Relaxed structures from a DFT study of these cases:
- an O vacancy with added H near the interface of monoclinic HfO2(001) on amorphous SiO2
- an O vacancy near the interface of monoclinic HfO2(001) on amorphous SiO2

They can include metastable forms and reference structures, such as a clean host or a free molecule. Learned potentials proposed many of the starting structures, and made any amorphous part.

A periodic cell (HHf50O177Si39, net moment 1 μB), relaxed in HSE06:
267
Lattice="11.4649 0 0 0.1224 11.5557 0 0 0 26.6217" pbc="T T T"
O 10.491 1.832 0.13
O 0.523 4.083 0.069
O 2.863 8.647 0.101
O 7.926 8.833 0.123
O 3.446 11.329 0.113
O 1.165 6.739 0.218
O 6.145 4.157 0.332
O 2.774 2.3 0.534
O 9.612 5.297 0.527
O 0.575 9.305 0.52
O 7.447 0.256 0.639
Hf 5.68 11.405 0.69
O 5.432 7.021 0.78
Hf 3.523 6.781 0.959
Hf 9.985 9.011 0.988
Hf 0.776 2.227 1.243
Hf 7.747 4.482 1.273
Hf 9.112 0.787 1.429
Hf 4.712 3.194 1.411
Hf 0.108 5.586 1.596
Hf 2.388 10.095 1.569
Hf 6.8 7.994 1.695
O 1.181 0.312 1.803
O 8.294 2.678 1.838
O 3.595 4.899 1.774
O 5.831 9.734 1.907
O 10.607 7.348 2.023
O 5.45 1.443 2.38
O 10.109 10.684 2.419
O 7.721 6.164 2.479
O 0.886 3.772 2.56
O 3.26 8.35 2.581
O 8.596 8.662 2.744
O 10.806 1.736 2.761
O 6.283 4.012 2.845
O 1.65 6.264 2.834
O 3.827 10.952 2.817
O 10.299 5.105 3.236
O 8.124 0.547 3.307
O 3.522 2.845 3.252
O 1.22 9.726 3.281
O 5.869 7.577 3.511
Hf 7.116 2.278 3.707
Hf 2.594 4.611 3.71
Hf 9.468 6.958 3.731
Hf 0.31 11.543 3.676
Hf 4.81 9.339 3.77
Hf 3.942 1.043 4.055
Hf 1.738 7.923 4.146
Hf 8.638 10.291 4.125
Hf 10.834 3.343 4.173
Hf 6.292 5.682 4.192
O 1.91 0.77 4.438
O 8.831 3.025 4.525
O 4.295 5.389 4.49
O 6.628 10.019 4.485
O 11.197 7.545 4.591
O 5.834 1.302 5.057
O 1.281 3.623 5.117
O 8.188 5.92 5.132
O 10.517 10.542 5.073
O 3.611 8.236 5.176
O 11.125 1.45 5.366
O 6.574 3.758 5.398
O 2.038 6.062 5.424
O 8.928 8.374 5.406
O 4.352 10.702 5.383
O 3.567 2.011 5.934
O 1.331 8.965 5.932
O 10.469 4.372 5.969
O 8.251 11.28 5.957
O 5.929 6.573 6.076
Hf 1.566 1.71 6.31
Hf 6.253 10.94 6.328
Hf 8.452 4.036 6.354
Hf 3.9 6.336 6.387
Hf 10.824 8.608 6.372
Hf 9.872 0.399 6.746
Hf 5.294 2.721 6.741
Hf 0.747 5.044 6.798
Hf 7.663 7.35 6.822
Hf 3.071 9.637 6.768
O 4.309 4.488 7.128
O 6.676 9.118 7.141
O 2.106 11.427 7.085
O 8.938 2.213 7.154
O 11.293 6.842 7.262
O 6.174 1.016 7.689
O 1.616 3.328 7.726
O 10.843 10.258 7.682
O 8.539 5.641 7.776
O 3.964 7.937 7.784
O 0.067 1.257 7.983
O 6.991 3.6 7.983
O 2.419 5.889 8.041
O 4.736 10.492 7.982
O 9.326 8.177 8.084
O 1.957 9.268 8.519
O 8.798 0.062 8.573
O 4.265 2.397 8.59
O 11.124 4.678 8.621
O 6.653 7.047 8.705
Hf 7.857 1.849 8.918
Hf 1.037 11.075 8.917
Hf 3.294 4.172 8.969
Hf 5.616 8.802 9.002
Hf 10.217 6.492 9.089
Hf 4.641 0.541 9.347
Hf 0.093 2.859 9.378
Hf 7.097 5.194 9.411
Hf 2.474 7.525 9.448
Hf 9.331 9.814 9.429
O 2.635 0.246 9.725
O 5.085 4.91 9.769
O 7.332 9.557 9.778
O 9.583 2.428 9.877
O 0.513 7.032 9.965
O 6.535 0.829 10.291
O 1.97 3.105 10.312
O 11.218 10.095 10.259
O 8.963 5.343 10.385
O 4.379 7.714 10.395
O 7.29 3.295 10.523
O 0.392 0.945 10.604
O 2.826 5.529 10.632
O 5.043 10.192 10.61
O 9.67 7.896 10.79
O 4.241 1.53 11.142
O 2.087 8.798 11.084
O 11.206 3.837 11.251
O 8.947 10.863 11.255
Hf 2.228 1.265 11.542
O 6.737 6.114 11.47
Hf 9.163 3.617 11.58
Hf 4.74 5.904 11.559
Hf 6.961 10.447 11.656
Hf 6.067 2.203 11.811
Hf 0.144 8.168 11.765
Hf 1.484 4.576 12.012
Hf 10.76 11.413 11.951
Hf 3.708 9.354 12.097
H 2.883 11.106 12.138
O 5.027 3.947 12.397
Hf 8.388 7.046 12.394
O 7.384 8.735 12.421
O 1.534 6.746 12.596
O 2.53 2.921 12.817
O 11.146 9.739 12.797
O 7.123 0.629 12.913
O 9.615 1.559 12.855
O 7.615 3.017 13.013
O 4.117 7.448 12.955
O 9.289 4.937 13.091
O 5.209 10.655 13.118
O 0.773 0.743 13.185
O 10.507 7.011 13.17
O 3.271 5.194 13.34
Si 3.931 3.41 13.524
Si 8.2 1.641 13.649
O 4.865 1.856 13.566
O 0.41 4.693 13.649
Si 2.782 6.748 13.639
O 2.437 9.303 13.701
Si 10.549 5.534 13.941
Si 4.887 0.308 14.191
O 8.121 6.972 14.377
Si 0.181 0.872 14.73
O 3.413 0.181 14.793
O 10.57 11.289 14.903
O 3.835 3.505 15.102
O 2.406 7.245 15.132
Si 1.946 8.841 15.157
O 8.088 1.619 15.263
O 5.897 0.303 15.446
O 10.395 5.375 15.545
O 0.362 8.973 15.456
O 9.169 9.11 15.488
Si 8.321 7.738 15.763
Si 10.538 9.903 15.792
O 1.201 0.472 15.936
Si 2.773 11.352 16.148
Si 6.781 1.402 16.238
O 2.683 9.743 16.293
O 5.996 2.812 16.439
O 6.871 8.021 16.396
Si 4.601 3.641 16.496
O 4.79 5.225 16.716
O 9.053 6.929 16.985
Si 10.268 5.878 17.071
O 3.376 0.42 17.436
O 10.539 10.299 17.359
O 0.154 6.646 17.535
O 3.578 3.07 17.592
O 4.614 7.75 17.582
O 7.135 0.818 17.695
Si 6.109 8.371 17.759
Si 4.211 6.204 17.872
O 6.264 9.958 17.9
O 2.634 6.045 18.069
O 10.043 4.707 18.206
Si 3.135 1.731 18.358
O 1.579 1.794 18.737
Si 1.218 6.412 18.728
Si 7.081 11.096 18.696
Si 10.202 10.596 18.903
O 8.59 10.674 19.131
O 4.976 5.706 19.205
O 6.662 7.72 19.154
O 10.817 0.411 19.331
O 4.098 1.634 19.624
O 1.379 7.733 19.622
Si 10.734 4.403 19.673
O 0.668 5.219 19.674
Si 0.429 1.498 19.834
O 10.825 9.425 19.837
O 11.049 2.858 19.991
Si 6.138 6.461 20.021
O 6.125 11.37 19.973
O 7.374 5.477 20.302
O 1.883 10.13 20.447
Si 0.771 8.943 20.472
Si 4.905 0.754 20.695
O 9.795 4.882 20.905
O 1.203 0.993 21.189
O 5.445 6.838 21.449
O 5.851 1.738 21.538
Si 8.327 5.042 21.531
O 3.848 11.55 21.55
Si 2.24 11.244 21.579
O 5.218 4.212 21.979
O 0.548 8.52 22.026
O 7.747 3.633 22.147
Si 6.25 3.032 22.384
Si 5.025 5.721 22.544
O 8.298 6.227 22.661
O 1.746 10.614 23.013
O 3.539 5.838 23.107
Si 0.759 9.35 23.399
O 6.003 5.861 23.823
O 6.058 2.507 23.916
Si 7.398 6.625 23.966
O 10.793 9.835 23.951
O 7.115 8.181 24.254
O 10.125 0.705 24.357
O 11.238 2.982 24.438
O 1.706 4.678 24.372
O 8.288 10.406 24.51
O 3.529 1.441 24.607
Si 3.215 5.184 24.562
O 1.33 8.418 24.594
O 10.713 5.498 24.773
Si 9.813 10.764 24.815
Si 4.806 2.444 24.914
O 4.136 3.9 24.941
Si 0.334 4.357 25.081
Si 11.091 1.613 25.231
O 8.148 6.03 25.275
Si 7.275 9.415 25.306
O 1.127 1.077 25.698
O 3.437 6.226 25.715
O 5.946 10.202 25.725
Si 9.674 6.209 25.777
Si 2.765 1.1 25.999
O 10.131 7.715 26.022
Si 1.367 8.219 26.194
O 5.204 1.836 26.384
O 9.968 10.755 26.434

A periodic cell (HHf50O177Si39, charge -1), relaxed in HSE06:
267
Lattice="11.4649 0 0 0.1224 11.5557 0 0 0 26.6217" pbc="T T T"
O 10.493 1.836 0.139
O 0.527 4.087 0.075
O 2.855 8.649 0.096
O 7.924 8.834 0.132
O 3.447 11.331 0.117
O 1.155 6.745 0.207
O 6.151 4.162 0.338
O 2.773 2.302 0.538
O 9.611 5.298 0.53
O 0.569 9.309 0.515
O 7.445 0.255 0.648
Hf 5.676 11.408 0.711
O 5.421 7.029 0.789
Hf 3.512 6.784 0.972
Hf 9.982 9.012 0.999
Hf 0.777 2.226 1.254
Hf 7.749 4.48 1.285
Hf 9.111 0.785 1.442
Hf 4.717 3.197 1.42
Hf 0.11 5.589 1.603
Hf 2.386 10.093 1.575
Hf 6.797 7.991 1.708
O 1.183 0.312 1.807
O 8.296 2.675 1.841
O 3.597 4.898 1.774
O 5.835 9.735 1.915
O 10.605 7.348 2.023
O 5.45 1.44 2.38
O 10.11 10.681 2.424
O 7.72 6.163 2.485
O 0.887 3.772 2.564
O 3.261 8.352 2.581
O 10.807 1.733 2.766
O 1.659 6.267 2.827
O 8.596 8.66 2.751
O 3.83 10.951 2.817
O 6.284 4.007 2.851
O 10.304 5.106 3.24
O 8.126 0.546 3.317
O 3.526 2.845 3.256
O 1.22 9.725 3.283
O 5.868 7.575 3.52
Hf 7.117 2.277 3.722
Hf 2.594 4.611 3.721
Hf 9.469 6.958 3.744
Hf 0.309 11.542 3.69
Hf 4.809 9.339 3.783
Hf 3.941 1.041 4.068
Hf 8.636 10.287 4.143
Hf 10.836 3.34 4.186
Hf 6.294 5.679 4.208
Hf 1.739 7.923 4.159
O 1.91 0.765 4.441
O 8.831 3.028 4.522
O 4.298 5.385 4.491
O 6.627 10.017 4.491
O 11.198 7.547 4.59
O 5.836 1.3 5.06
O 1.284 3.621 5.119
O 8.193 5.918 5.136
O 10.519 10.54 5.082
O 3.612 8.237 5.18
O 11.126 1.447 5.368
O 6.576 3.753 5.403
O 2.04 6.06 5.419
O 8.931 8.372 5.41
O 4.353 10.703 5.387
O 3.568 2.004 5.937
O 1.33 8.961 5.936
O 10.47 4.36 5.974
O 8.252 11.264 5.97
O 5.933 6.564 6.084
Hf 1.565 1.7 6.326
Hf 6.25 10.934 6.347
Hf 8.451 4.027 6.369
Hf 3.901 6.328 6.4
Hf 10.823 8.604 6.39
Hf 9.874 0.392 6.767
Hf 5.295 2.712 6.757
Hf 0.749 5.036 6.812
Hf 7.669 7.346 6.842
Hf 3.07 9.636 6.788
O 8.925 2.197 7.143
O 4.311 4.48 7.13
O 6.675 9.109 7.144
O 2.11 11.423 7.093
O 11.288 6.831 7.25
O 6.175 1.007 7.691
O 1.621 3.316 7.726
O 10.85 10.249 7.699
O 8.543 5.629 7.781
O 3.969 7.927 7.787
O 0.067 1.25 7.977
O 6.991 3.592 7.99
O 2.423 5.877 8.035
O 4.737 10.482 7.991
O 9.332 8.175 8.087
O 1.958 9.26 8.52
O 8.816 0.061 8.592
O 4.264 2.386 8.594
O 11.134 4.673 8.621
O 6.665 7.04 8.713
Hf 7.855 1.839 8.933
Hf 1.026 11.07 8.949
Hf 3.292 4.159 8.982
Hf 5.628 8.799 9.02
Hf 10.214 6.481 9.096
Hf 4.623 0.532 9.381
Hf 0.093 2.845 9.393
Hf 7.101 5.183 9.433
Hf 2.486 7.519 9.453
Hf 9.356 9.813 9.479
O 2.624 0.225 9.741
O 9.575 2.461 9.845
O 5.087 4.895 9.771
O 7.346 9.557 9.781
O 0.521 7.022 9.94
O 6.539 0.819 10.296
O 1.968 3.1 10.315
O 11.248 10.067 10.299
O 8.965 5.344 10.395
O 4.397 7.699 10.392
O 7.291 3.281 10.537
O 0.355 0.936 10.59
O 2.83 5.524 10.625
O 5.056 10.185 10.616
O 9.671 7.889 10.775
O 2.11 8.784 11.077
O 4.24 1.517 11.159
O 11.204 3.828 11.256
O 8.973 10.838 11.292
O 6.735 6.094 11.472
Hf 2.179 1.242 11.588
Hf 9.166 3.58 11.606
Hf 4.736 5.891 11.568
Hf 0.154 8.155 11.747
Hf 6.987 10.442 11.67
Hf 6.061 2.186 11.823
Hf 1.486 4.566 12.017
Hf 3.721 9.352 12.108
H 2.927 11.104 12.135
Hf 10.809 11.407 12.091
O 5.027 3.938 12.396
Hf 8.397 7.027 12.389
O 7.38 8.711 12.411
O 1.541 6.743 12.576
O 9.578 1.611 12.772
O 2.534 2.925 12.816
O 11.162 9.669 12.824
O 7.132 0.624 12.92
O 7.585 3.023 13.041
O 4.127 7.441 12.958
O 0.818 0.754 13.123
O 9.284 4.917 13.101
O 10.5 6.988 13.141
O 5.216 10.648 13.134
O 3.276 5.198 13.329
Si 3.933 3.398 13.521
O 4.861 1.85 13.58
O 0.422 4.71 13.647
Si 2.777 6.751 13.631
Si 8.204 1.649 13.651
O 2.448 9.283 13.689
Si 10.55 5.524 13.936
Si 4.867 0.299 14.206
O 8.128 6.974 14.373
O 10.543 11.335 14.726
O 3.393 0.183 14.796
Si 0.121 1.158 14.814
O 3.845 3.526 15.097
O 2.379 7.236 15.12
Si 1.932 8.841 15.147
O 8.085 1.609 15.264
O 0.354 9.003 15.443
O 9.176 9.145 15.417
O 5.884 0.299 15.458
O 10.398 5.398 15.542
Si 8.347 7.78 15.736
Si 10.54 9.996 15.67
O 1.119 0.321 15.908
Si 2.713 11.321 16.126
Si 6.78 1.398 16.232
O 2.718 9.702 16.278
O 6.004 2.812 16.437
O 6.897 8.056 16.387
Si 4.61 3.638 16.49
O 4.809 5.219 16.729
O 9.083 6.986 16.972
Si 10.276 5.911 17.06
O 10.485 10.397 17.254
O 3.326 0.404 17.416
O 0.172 6.657 17.535
O 3.584 3.062 17.581
O 4.634 7.743 17.572
O 7.126 0.825 17.699
Si 6.123 8.377 17.746
Si 4.222 6.203 17.871
O 6.25 9.964 17.915
O 2.645 6.044 18.073
O 10.029 4.75 18.207
Si 3.122 1.718 18.326
O 1.575 1.828 18.732
Si 1.228 6.413 18.727
Si 7.085 11.1 18.694
Si 10.204 10.619 18.814
O 6.673 7.722 19.146
O 8.597 10.674 19.111
O 4.974 5.716 19.217
O 10.816 0.419 19.301
O 4.095 1.61 19.591
O 1.396 7.723 19.639
Si 10.726 4.417 19.66
O 0.669 5.219 19.67
O 10.853 9.429 19.72
Si 0.418 1.511 19.807
O 11.028 2.866 19.975
Si 6.141 6.473 20.02
O 6.144 11.375 19.986
O 7.372 5.485 20.307
Si 0.764 8.959 20.431
O 1.884 10.138 20.429
Si 4.9 0.756 20.677
O 9.795 4.888 20.907
O 1.188 1 21.169
O 3.717 0.004 21.54
O 5.826 1.758 21.526
Si 8.327 5.047 21.531
O 5.451 6.853 21.453
Si 2.23 11.257 21.558
O 5.212 4.229 21.983
O 0.501 8.564 21.994
O 7.739 3.639 22.146
Si 6.239 3.04 22.379
Si 5.026 5.738 22.546
O 8.299 6.231 22.664
O 1.736 10.624 22.995
O 3.541 5.855 23.114
Si 0.742 9.366 23.38
O 6.003 5.873 23.826
O 6.052 2.509 23.91
Si 7.401 6.632 23.969
O 10.782 9.851 23.95
O 7.119 8.188 24.261
O 10.117 0.716 24.369
O 11.242 2.986 24.446
O 1.708 4.683 24.373
O 8.28 10.415 24.521
O 3.526 1.446 24.612
Si 3.217 5.191 24.566
O 1.316 8.432 24.578
O 10.714 5.5 24.778
Si 9.806 10.774 24.824
Si 4.805 2.448 24.916
O 4.138 3.906 24.936
Si 0.337 4.362 25.089
Si 11.091 1.617 25.241
O 8.149 6.031 25.274
Si 7.271 9.419 25.319
O 1.127 1.075 25.7
O 3.435 6.229 25.723
O 5.941 10.204 25.737
Si 9.674 6.212 25.782
Si 2.765 1.102 26.005
O 10.125 7.719 26.022
Si 1.36 8.225 26.183
O 5.205 1.843 26.386
O 9.965 10.759 26.441

A periodic cell (Hf50O177Si39, charge -2), relaxed in r2SCAN:
266
Lattice="11.4649 0 0 0.1224 11.5557 0 0 0 26.6217" pbc="T T T"
O 10.493 1.829 0.126
O 0.53 4.078 0.064
O 2.855 8.64 0.083
O 7.922 8.83 0.132
O 3.447 11.318 0.097
O 1.141 6.731 0.184
O 6.156 4.168 0.316
O 2.768 2.291 0.521
O 9.625 5.291 0.525
O 0.567 9.305 0.508
O 7.441 0.24 0.641
Hf 5.663 11.401 0.734
O 5.42 7.02 0.779
Hf 3.51 6.776 0.981
Hf 9.98 9.007 1.004
Hf 0.775 2.217 1.251
Hf 7.758 4.474 1.27
Hf 9.112 0.771 1.434
Hf 4.729 3.191 1.413
Hf 0.119 5.576 1.599
Hf 2.392 10.085 1.565
O 3.599 4.881 1.746
Hf 6.803 7.972 1.708
O 1.183 0.302 1.787
O 8.304 2.667 1.82
O 5.851 9.722 1.909
O 10.614 7.341 2.007
O 5.462 1.427 2.369
O 10.12 10.669 2.414
O 7.731 6.15 2.472
O 0.901 3.76 2.554
O 3.276 8.346 2.562
O 8.601 8.651 2.748
O 10.806 1.724 2.761
O 6.285 3.997 2.834
O 1.678 6.264 2.802
O 3.849 10.953 2.786
O 10.316 5.097 3.233
O 8.132 0.538 3.309
O 3.542 2.841 3.252
O 1.23 9.72 3.275
O 5.878 7.568 3.517
Hf 7.126 2.275 3.723
Hf 2.601 4.604 3.721
Hf 9.479 6.954 3.747
Hf 0.315 11.539 3.692
Hf 4.82 9.337 3.78
Hf 3.954 1.035 4.065
Hf 8.647 10.28 4.145
Hf 10.849 3.332 4.186
Hf 6.309 5.668 4.205
Hf 1.751 7.917 4.153
O 1.921 0.757 4.421
O 8.843 3.015 4.51
O 4.308 5.383 4.463
O 6.637 10.009 4.481
O 11.21 7.535 4.576
O 5.853 1.293 5.048
O 1.303 3.612 5.104
O 8.213 5.907 5.122
O 10.536 10.531 5.073
O 3.623 8.233 5.152
O 11.134 1.441 5.368
O 6.586 3.751 5.392
O 2.046 6.054 5.405
O 8.941 8.37 5.403
O 4.358 10.705 5.372
O 3.579 1.986 5.934
O 1.337 8.946 5.928
O 10.483 4.348 5.969
O 8.262 11.257 5.966
O 5.943 6.555 6.073
Hf 1.573 1.684 6.337
Hf 8.462 4.011 6.376
Hf 3.907 6.32 6.396
Hf 10.831 8.589 6.399
Hf 6.256 10.924 6.356
Hf 9.888 0.376 6.776
Hf 5.305 2.704 6.759
Hf 0.766 5.017 6.817
Hf 7.681 7.333 6.842
Hf 3.076 9.628 6.78
O 8.941 2.186 7.139
O 4.322 4.472 7.103
O 6.694 9.105 7.135
O 2.105 11.409 7.076
O 11.301 6.816 7.241
O 6.194 0.995 7.682
O 1.634 3.294 7.704
O 3.976 7.931 7.735
O 10.864 10.232 7.693
O 8.564 5.611 7.764
O 0.07 1.23 7.993
O 7.001 3.579 7.984
O 2.434 5.869 8.031
O 4.742 10.479 7.981
O 9.339 8.162 8.085
O 1.973 9.252 8.515
O 8.812 0.039 8.588
O 4.286 2.386 8.589
O 11.145 4.65 8.616
O 6.693 7.032 8.693
Hf 7.866 1.829 8.947
Hf 3.317 4.165 9.002
Hf 5.62 8.783 9.024
Hf 1.036 11.051 8.973
Hf 10.225 6.465 9.102
Hf 4.626 0.532 9.385
Hf 0.129 2.831 9.408
Hf 7.107 5.177 9.434
Hf 2.513 7.51 9.464
Hf 9.346 9.797 9.491
O 2.633 0.252 9.699
O 9.591 2.429 9.849
O 5.112 4.86 9.762
O 7.337 9.523 9.806
O 0.527 7.003 9.937
O 4.449 7.573 10.239
O 6.551 0.813 10.298
O 1.986 3.149 10.281
O 11.24 10.029 10.298
O 8.988 5.318 10.381
O 7.303 3.276 10.537
O 0.374 0.894 10.626
O 2.844 5.537 10.641
O 5.031 10.175 10.621
O 9.666 7.872 10.775
O 2.128 8.787 11.068
O 4.25 1.514 11.17
O 11.209 3.808 11.26
O 8.963 10.836 11.292
O 6.766 6.117 11.452
Hf 9.174 3.566 11.606
Hf 4.748 5.967 11.568
Hf 2.187 1.139 11.675
Hf 0.166 8.144 11.741
Hf 6.959 10.433 11.687
Hf 6.052 2.204 11.824
Hf 1.509 4.532 12.007
Hf 3.498 9.799 12.147
Hf 10.802 11.389 12.101
O 5.035 3.975 12.393
Hf 8.405 7.031 12.393
O 7.435 8.739 12.464
O 1.531 6.748 12.575
O 9.579 1.606 12.774
O 2.552 2.903 12.831
O 11.137 9.645 12.838
O 7.132 0.618 12.928
O 4.123 7.441 12.923
O 7.586 3.027 13.051
O 9.296 4.905 13.099
O 0.77 0.763 13.2
O 10.501 6.988 13.152
O 5.181 10.723 13.154
O 3.241 5.181 13.356
Si 3.928 3.46 13.524
O 4.888 1.9 13.607
O 0.432 4.69 13.644
Si 2.8 6.767 13.597
Si 8.201 1.647 13.652
O 2.361 9.416 13.735
Si 10.566 5.514 13.927
Si 4.85 0.366 14.237
O 8.11 6.937 14.383
O 10.505 11.327 14.742
O 3.372 0.25 14.836
Si 0.084 1.159 14.839
O 3.848 3.54 15.115
O 2.384 7.28 15.087
Si 1.899 8.864 15.171
O 8.083 1.613 15.272
O 9.136 9.136 15.419
O 5.862 0.322 15.497
O 10.404 5.403 15.541
O 0.319 8.99 15.492
Si 8.32 7.762 15.732
Si 10.5 9.987 15.677
O 1.084 0.323 15.951
Si 6.783 1.418 16.246
Si 2.688 11.341 16.154
O 2.7 9.719 16.309
O 6.867 8.029 16.387
O 6.017 2.839 16.466
Si 4.617 3.66 16.498
O 4.825 5.244 16.74
O 9.063 6.983 16.981
Si 10.268 5.919 17.054
O 10.433 10.398 17.264
O 3.312 0.418 17.451
O 0.157 6.678 17.539
O 3.589 3.091 17.599
O 4.609 7.77 17.594
O 7.136 0.845 17.718
Si 6.109 8.389 17.744
Si 4.213 6.221 17.873
O 6.261 9.977 17.893
O 2.634 6.043 18.057
O 10.024 4.758 18.209
Si 3.115 1.749 18.339
O 1.565 1.869 18.743
Si 1.224 6.423 18.719
Si 7.077 11.111 18.696
Si 10.186 10.625 18.826
O 4.952 5.738 19.235
O 6.661 7.743 19.154
O 8.582 10.685 19.151
O 10.816 0.422 19.307
O 4.08 1.648 19.618
O 1.409 7.737 19.63
Si 10.721 4.431 19.662
O 0.669 5.228 19.671
O 10.844 9.429 19.725
Si 0.407 1.527 19.811
O 11.005 2.877 19.989
Si 6.133 6.49 20.028
O 6.109 11.371 19.977
O 7.368 5.498 20.305
Si 0.765 8.968 20.424
O 1.876 10.159 20.426
Si 4.889 0.769 20.683
O 9.797 4.917 20.913
O 1.179 1.02 21.178
O 5.839 1.753 21.531
Si 8.325 5.063 21.533
O 5.461 6.863 21.473
O 3.708 0.018 21.553
Si 2.219 11.273 21.564
O 5.209 4.228 21.972
O 0.51 8.562 21.987
O 7.743 3.648 22.143
Si 6.243 3.045 22.379
Si 5.024 5.735 22.552
O 8.29 6.241 22.674
O 1.722 10.634 22.999
O 3.536 5.856 23.111
Si 0.735 9.364 23.378
O 5.999 5.847 23.839
O 6.061 2.521 23.912
O 10.768 9.838 23.94
Si 7.389 6.625 23.987
O 7.093 8.18 24.271
O 10.105 0.709 24.355
O 11.241 2.978 24.432
O 1.702 4.685 24.362
O 8.267 10.408 24.519
O 3.533 1.441 24.599
Si 3.211 5.193 24.568
O 1.315 8.424 24.567
O 10.704 5.494 24.762
Si 9.796 10.765 24.821
Si 4.809 2.448 24.918
O 4.133 3.905 24.933
Si 0.331 4.356 25.08
Si 11.088 1.605 25.227
O 8.141 6.024 25.29
Si 7.256 9.418 25.327
O 1.124 1.046 25.664
O 3.434 6.237 25.718
O 5.925 10.204 25.74
Si 9.676 6.213 25.781
Si 2.757 1.088 25.987
O 10.12 7.726 26
Si 1.358 8.217 26.176
O 5.217 1.841 26.383
O 9.965 10.755 26.435
